- (001)-oriented Pt3NbTi2 surface in Imma, 17.7 Å film: DFT-r2SCAN density of states within about 0.2 eV of the Fermi energy 0.769 states/eV per atom, degree of spin polarisation around EF 11.01 %, largest local spin magnetic moment μ_spin 0.960 Bohr magnetons
- (001)-oriented Ni3Si4 surface in C2/m, 17.9 Å film: DFT-r2SCAN work function φ 4.46 eV